| crystal | system | method | remark | d(C–N) [Å] | bond length d(C-C) [Å] | height above the topmost non-hydrogen atom of the adsorbate-free surface [Å] |
|---|---|---|---|---|---|---|
| bare α-Al2O3(0001) | C atom (bonded to N and 3 C; one of 2 alike) of intact adsorbed SiH2(NHtBu)2, coverage 0.73 per nm² | r2SCAN+rVV10 | partly dissociated, with a bond stretched by over 18%; a bond of the surface opens | 1.50 | 1.53 | 3.3 |